hafnium silicate (HfSiO4) (space group I41/amd), manganese-on-hafnium substitution, net charge 0, spin state S = 3/2, defect symmetry ~C2v by PBEsol on HSE06 geometries -> net spin on all the Hf atoms 0.01 electrons, net spin on all the Mn atoms 2.83 electrons, net spin on all the O atoms 0.14 electrons, net spin on all the Si atoms 0.02 electrons
α-cristobalite SiO2(101) with 4.9 single silanols per nm², Zr atom (in C6H18N3Zr; bonded to 3 N, and to 2 O of the surface) of the adsorbed product of the step O-Zr(NEtMe)3* + NH3 → O-Zr(NH2)(NEtMe)2* + HNEtMe (earlier: Zr(NEtMe)4 binds at O-H and loses NEtMe as HNEtMe), coverage 0.61 per nm² by r2SCAN+rVV10 (remark: the product may have lower forms) -> shortest bond length Zr-N 2.03 Å, longest bond length Zr-N 2.13 Å, shortest bond length Zr-O (to the surface) 2.00 Å, longest bond length Zr-O (to the surface) 2.56 Å, height above the adsorbate-free surface's top heavy atom 1.4 Å
cubic indium arsenide (space group F-43m), tin-on-arsenic substitution, charge state +1, 2 unpaired electrons, free-carrier scattering neglected, defect concentration 1 × 10²⁰ cm⁻³ by PBEsol (partly with r2SCAN force constants) + T-matrix and Boltzmann transport (remark: the same calculation in r2SCAN missed its lab check on dopants that give free carriers; the defect's scattering is probably a little low; leaves out scattering by the defect's spin or reorientation; rough, as its electronic state depends on the k-points; the host's gap nearly or wholly closes in this functional) -> mean phonon-defect scattering rate (0.5 THz) 0.35 ns⁻¹, mean phonon-defect scattering rate (1 THz) 31 ns⁻¹, mean phonon-defect scattering rate (1.5 THz) 70 ns⁻¹, mean phonon-defect scattering rate (2 THz) 71 ns⁻¹
gaseous InH(OMe), name: hydrido(methoxo)indium by binary-encounter-Bethe (BEB) theory on G0W0 levels//ωB97X-D3(BJ) (remark: this method missed its lab check) -> peak total electron-impact ionization cross section 10.1 Å²
hexagonal lanthanum oxide (space group P-3m1), iron-on-lanthanum substitution, spin state with total moment 4 μB for defect charge -1 and 3 μB for defect charge -2 by HSE06 + one-dimensional multiphonon theory (remark: it has rearranged away from the named sites; the carrier changes its orbital on the way; a real capture probably passes through an excited state; one vibration describes it poorly; from an extrapolated curve; such values missed their lab check badly, and real capture can be far faster) -> direct multiphonon capture cross-section at 300 K (electron capture at charge -1) 6.1e-18 cm², direct multiphonon capture cross-section at 150 K (electron capture at charge -1) 2e-20 cm², direct multiphonon capture cross-section at 450 K (electron capture at charge -1) 6.1e-17 cm², direct multiphonon capture coefficient at 300 K (electron capture at charge -1) 7e-11 cm³/s, activation energy of the capture cross-section near 300 K (electron capture at charge -1) 0.17 eV
magnesium oxide (MgO) (space group Fm-3m), scandium-on-magnesium substitution adjacent to a boron-on-magnesium substitution, charge +1, spin 1/2, about Cs symmetry, nucleus: O with 1 B at 1.54 Å and 5 Mg at 2.10 to 2.38 Å, 1.54 Å from the atom with the most spin by DD-PBE0 on HSE06 geometries -> isotropic ¹⁷O hyperfine coupling a -63.9 MHz, axial ¹⁷O hyperfine coupling b (A∥ = a + 2b) -6.85 MHz, quadrupole coupling eQVzz/h of ¹⁷O -4.28 MHz, net spin on the atom (in its Voronoi cell) 0.048 electrons
amorphous indium gallium zinc oxide with an atomic ratio of In:Ga:Zn = 5:1:6, O atom (neighbours Zn at 1.88 Å (which has 4 O), Zn at 1.95 Å (4 O), In at 2.14 Å (4 O); 2.34 Å from the defect) at an O vacancy with one H 2.6 Å away (charge -1; as H on metal; the missing O was bonded to 2 In and 2 Zn; the metals nearest to the vacant site are In at 1.6 Å, In at 1.9 Å, Zn at 2.6 Å, Zn at 2.7 Å and Zn at 2.9 Å) by r²SCAN (remark: not checked against measurements; a learned potential made the glass; it may ionize in a larger cell; metals trap two of the electrons, and in HSE06 such forms are almost never as stable as charge +1; without the cell's charged background, about 0.2 eV higher per unit of positive charge; with the core hole its sign may differ) -> initial-state O 1s binding-energy shift (relative to its element's mean in the defect-free film) -0.58 eV, initial-state O 1s binding-energy shift (relative to the same atom without the defect) -1.01 eV
adsorbate-free wurtzite-type ZnO(10-10), etch step (*F)(*O)3ZnF → the surface without it + ZnF2(g) (ZnF2 leaving; once the site has reacted with 2 HF), 1.34 nm² surface cell by HSE06-D3(BJ)//r2SCAN+rVV10 (remark: not checked against measurements; it's only for a move to another site) -> reaction energy (to the adsorbed products, before desorption) 1.84 eV
AlN(10-10) with all Al on-top sites singly occupied by OH and all N on-top sites by H, band of the rock of CH3 bonded to N (the 2nd highest in wavenumber of 3 such; 3 modes per cell) at the reacting site after the step O-H* + Hf(NMe2)4 → O-Hf(NMe2)3* + HNMe2, cell area 0.9 nm² by r2SCAN+rVV10 (remark: noisy force constants; the product may have lower forms) -> harmonic wavenumber of the band's lowest mode 1140 cm-1, harmonic wavenumber of the band's highest mode 1150 cm-1
bare Ir(111), band of the C-H stretch of CH3 bonded to N (the highest in wavenumber of 3 such; 2 modes per cell) at the reacting site before the step NMe2* + H* → HNMe2 (earlier: HNMe2 dissociates at a bond to H), 1.0 nm² cell by GGA-PBEsol (remark: such values missed their lab check in r2SCAN+rVV10) -> harmonic wavenumber (intensity-weighted mean) 2938 cm-1
polar orthorhombic (Pca21) HfO2 with Nd on 6.25% of the cation sites and compensating vacancies on 1.56% of the O sites, (111) film at 0% biaxial strain, one quasi-random Hf30Nd2O63 cell, lowest unconstrained path found for polarization reversal in 32 formula units by HSE06 on r2SCAN+rVV10 geometries (remark: not checked against measurements) -> switching barrier 57.6 meV per formula unit
rhombohedral LaAlO3 (space group R-3c), vacancy of La, net spin 4 μB at charge +1 and 3 μB at charge 0 by HISS (remark: the spin is unsure; this method missed its lab check) -> transition level above valence band (+1/0) 0.71 eV, transition level below conduction band (+1/0) 5.45 eV
ruthenium monosilicide (RuSi) (space group Pm-3m), uniaxial strain ⊥ (100), zero transverse strain by r²SCAN (remark: run without spin, though a magnetic state lies lower at the highest stress; past the first instability in r2SCAN) -> true tensile stress (at 12% tensile strain) 39.2 GPa, true tensile stress (at 15% tensile strain) 41.4 GPa, true tensile stress (at 18% tensile strain) 42.6 GPa, true tensile stress (at 21% tensile strain) 43.7 GPa, true tensile stress (at 24% tensile strain) 44.7 GPa, true tensile stress (at 27% tensile strain) 45.7 GPa
HfZrO4 (space group Pc), Sb on Hf's site, net spin 1 μB at charge -2 and 0 μB at charge -3, in a metastable form at charge -3 by HSE (remark: one charge is never the lowest (negative U); the same atoms are lower as another defect; the host also self-traps holes; such energies were too low in their lab check) -> vertical emission energy if radiative (hole capture at charge -3) 3.75 eV
bare TiN(100) surface, Ge atom (bonded to 4 Cl) of intact adsorbed GeCl4, adsorbed at a surface density of 0.86 × 10¹⁴ per cm² by PBEsol ΔSCF on r2SCAN+rVV10 geometries (remark: not checked against measurements; partly dissociated, with a bond stretched by over 18%; a 3p hole stands in for the 3d one) -> core-level Ge 3d5/2 binding-energy shift (relative to Ge bonded to 4 Cl in gaseous GeCl4, after adding the adsorbate-free surface's work function) -5.61 eV
reaction CoCp2* → Co(cyclo[CCHCHCHCH])(Cp)* + H* on Co/Si-terminated CoSi(100) precovered with 6.4 Cl per nm², surface cell area 1.56 nm² by RPBE//rev-vdW-DF2 (remark: includes a transfer of charge that depends on the cell, and is probably overstated) -> activation barrier from the adsorbed reactant 1.70 eV
Pd (space group Fm-3m), in shear on (111) along [-1-12], other stresses relaxed by r²SCAN (remark: a lower, probably false magnetic state was set aside; past the first instability in r2SCAN) -> stiffness of the softest long-wavelength acoustic wave (at 10.5% shear strain) -1.2 GPa, stiffness of the softest long-wavelength acoustic wave (at 14% shear strain) -5.1 GPa, stiffness of the softest long-wavelength acoustic wave (at 17.5% shear strain) -5.7 GPa, stiffness of the softest long-wavelength acoustic wave (at 22.8% shear strain) -6.3 GPa
amorphous GeSe2, reaction Se-Se + HBr → Se-Br + H-Se of one molecule with one Se-Se bond, at one 2.35 Å bond picked as typical, with the attacked Se bonded to 1 Se and 1 Ge, and the leaving Se to 1 Se and 1 Ge at an angle of 91° to the bond by r2SCAN+rVV10 (remark: this method missed its lab check on reaction energies; a learned potential made the glass; includes a lasting rearrangement of the glass) -> reaction energy (from the free gas and the empty glass, negative if favourable) 0.18 eV
amorphous In-Ga oxide (In:Ga = 1:5), Ga atom (bonded to 5 O; 3.84 Å from the defect) at an O vacancy (charge +2; the missing O was bonded to 3 Ga; nearest metals Ga at 1.6 Å, Ga at 2.0 Å, Ga at 2.1 Å, In at 2.9 Å and Ga at 3.6 Å) by LAK on r2SCAN geometries (remark: such values missed their lab check; a learned potential made the glass) -> quadrupole coupling C_Q of ⁷¹Ga 13.5 MHz
c-silicon, substitutional sulfur adjacent to substitutional gallium, charge 0, spin 1/2, about C3v symmetry, nucleus: S with 3 Si at 2.39 to 2.40 Å and 1 Ga at 2.59 Å, part of the defect, 2.39 Å from the atom with the most spin by r2SCAN on HSE06 geometries (remark: probably depends on the cell's size) -> quadrupole coupling eQVzz/h of ³³S 13.2 MHz, net spin on the atom (in its Voronoi cell) 0.041 electrons
wurtzite gallium nitride, interstitial beryllium atom adjacent to a manganese-on-gallium substitution, charge +1, spin 5/2, about Cs symmetry, nucleus: Ga with 4 N at 1.88 to 2.03 Å and 1 Be at 2.27 Å, 3.6 Å from the atom with the most spin, mean of 2 alike by HSE (remark: the isotropic part lacks core polarization) -> principal ⁶⁹Ga hyperfine value (smallest in size) 7.95 MHz, principal ⁶⁹Ga hyperfine value (middle in size) 8.36 MHz, principal ⁶⁹Ga hyperfine value (largest in size) 9.91 MHz
m-hafnium oxide, nitrogen-on-oxygen substitution adjacent to a barium-on-hafnium substitution, charge -1, on the O site with 3 Hf at 2.04 to 2.14 Å, atom: N with 1 O at 1.50 Å, 3 Hf at 2.06 to 2.50 Å and 1 Ba at 2.66 Å, part of the defect by HSE06 ΔSCF on r2SCAN geometries (remark: such values missed their lab check) -> core-level N 1s binding-energy shift (relative to N on O's site at charge -1) 2.65 eV
indium zinc oxide (amorphous, 1 In per 3 Zn), O atom (bonded to 3 In; to 4 In without the defect; 2.80 Å from the defect) at an O vacancy holding one H (charge +1; as H on metal; the missing O was bonded to 2 In and 2 Zn; nearest metals Zn at 1.9 Å, Zn at 2.2 Å, In at 2.4 Å, In at 2.4 Å and Zn at 3.1 Å) by r²SCAN (remark: not checked against measurements; a learned potential made the glass; without the cell's charged background, about 0.2 eV higher per unit of positive charge; with the core hole its sign may differ) -> initial-state O 1s binding-energy shift (relative to its element's mean in the defect-free film) 0.63 eV, initial-state O 1s binding-energy shift (relative to the same atom without the defect) 0.28 eV
zinc-blende gallium arsenide, tellurium-on-arsenic substitution adjacent to gallium on the arsenic site, charge 0, spin 1/2, about Cs symmetry, nucleus: Ga with 4 Ga at 2.38 to 2.56 Å, part of the defect and with the most spin by r2SCAN on HSE06 geometries -> net spin on the atom (in its Voronoi cell) 0.231 electrons
Si_P-doped InAlP2 (P-4m2) at 3.12% site fraction, 6.8×10²⁰ Si/cm³, ordered-alloy model without spin-orbit coupling, periodic arrangement of neutral dopant atoms, undoped bulk r2SCAN cell dimensions by LAK on r2SCAN geometries (remark: not checked against measurements; one dopant per cell can't show mixed charge states) -> number of free carriers per dopant in the host's bands 0.00
gas-phase protolysis Cu(dmap)2 + CH3OH → Cu(CH3O)(dmap) + Hdmap, Hdmap: 1-dimethylamino-2-propanol, dmap: 1-dimethylamino-2-propoxide by transition-state theory with Eckart tunneling on ωB97M-V//ωB97X-D3(BJ) (remark: this method missed its lab check on rates; in ωB97M-V at 300 °C it's limited by the products' separation, so only an upper bound; overstated, as the saddle lies below the reactants) -> log10 of the rate constant in cm³ molecule⁻¹ s⁻¹ (100 °C, high-pressure limit) -19.7, log10 of the rate constant in cm³ molecule⁻¹ s⁻¹ (200 °C, high-pressure limit) -17.0, log10 of the rate constant in cm³ molecule⁻¹ s⁻¹ (300 °C, high-pressure limit) -15.3, log10 of the rate constant in cm³ molecule⁻¹ s⁻¹ (400 °C, high-pressure limit) -14.8
HF/H3PO4 attack on the Si–N bond of Si(OSiH3)(NH2)2–NHSiH3 (SiON cluster model) in water, associative alternative to the most favorable pathway found, 1 M etchant as a preformed complex, 3 added explicit waters by r2SCAN-D4/SMD//B3LYP-D4 (remark: this method missed its lab check; ωB97M-V's Si-N barriers are far below those from measured etch rates) -> Gibbs energy barrier at 25 °C (largest rise from the reactants or any minimum reached first) 45.9 kJ/mol
SiH3 adsorbed on the Si-terminated (111) face of NiSi2 after preadsorption of 5.2 CH2CHCH2 species per nm², surface cell area 1.15 nm² by RPBE//rev-vdW-DF2 (remark: the same calculation in rev-vdW-DF2 missed its lab check on clean surfaces; the surface itself rearranges; the layer has a lower arrangement that the search missed; the search may have missed a lower arrangement of the layer) -> formation energy (against SiH4(g) and H2(g)) 0.71 eV, change in adsorption energy from the clean surface (positive if weaker) 1.00 eV
otherwise clean Si(001)-2×1, reaction SiH2Cl* → SiHCl* + H* (decomposition of an adsorbed fragment; the group's H moves to a surface Si atom that is three or more bonds from its site, and its Si atom bonds to a surface Si atom that is two bonds from its site) at the two atoms of one dimer (Si-SiH2Cl and Ge-Cl), 2.36 nm² cell by transition-state theory on rev-vdW-DF2//r2SCAN+rVV10 (remark: r2SCAN+rVV10 missed its lab check on barriers; a bare dimer is flat rather than buckled in some state; a spin crossing wasn't calculated; its electronic state is in doubt; may be too high, as neighbouring dimers tilt alike at a saddle; the reference surface relaxed to a lower form) -> log10 of the rate constant of crossing the barrier in s⁻¹ (400 °C) 5.5
lone Cu adatom on stepped Mg(0001) at the B step (triangular microfacet) by transition-state theory on PBEsol with r2SCAN+rVV10's prefactor (remark: the same calculation in r2SCAN+rVV10 missed its lab check on barriers; the adatom is metastable, as it's lower once it enters or rearranges the surface) -> rate per path of hopping along the step's foot (25 °C) 8.9e+07 s⁻¹, rate per path of hopping along the step's foot (100 °C) 6.8e+08 s⁻¹, rate per path of hopping along the step's foot (250 °C) 6.9e+09 s⁻¹, rate per path of hopping along the step's foot (400 °C) 2.5e+10 s⁻¹
low-density amorphous InGaZnO4 (5.53 g/cm³), O atom (neighbours Ga at 1.88 Å (which has 4 O), In at 2.01 Å (4 O), Zn at 2.05 Å (4 O)), melt-quench model no. 7, without defects, 1 eV smearing, energy calibration from the experimental ZnO peak position by r2SCAN with half a core hole (remark: such values missed their lab check; a learned potential made the glass) -> onset of the O K-edge absorption (where the cross-section reaches 0.25 Mb) 530.68 eV, centroid of the O K-edge absorption (over 528 to 548 eV) 538.51 eV, peak energy of the O K-edge absorption (1st of 4 peaks) 531.9 eV, peak energy of the O K-edge absorption (2nd of 4 peaks) 535.3 eV, peak energy of the O K-edge absorption (3rd of 4 peaks) 537.2 eV, peak energy of the O K-edge absorption (4th of 4 peaks) 544.3 eV
a shorted capacitor of wurtzite Al0.67Sc0.33N (0001) between Ti-ended TiN(111) electrodes, 8 cation planes thick, ordered alloy with zigzag chains of the rarer cation, rock-salt TiN strained to fit the film, single domain, with 1/3 F added for each outermost cation at its top interface, polarized toward the top interface, planes counted from the interface that the polarization points away from by r2SCAN+rVV10 (remark: not checked against measurements; the electrode is strained by up to 5.6%) -> mean cation Bader charge in cation plane 1 2.14 e, mean cation Bader charge in cation plane 2 2.23 e, mean cation Bader charge in cation plane 3 2.23 e, mean cation Bader charge in cation plane 4 2.23 e, mean cation Bader charge in cation plane 5 2.22 e, mean cation Bader charge in cation plane 6 2.22 e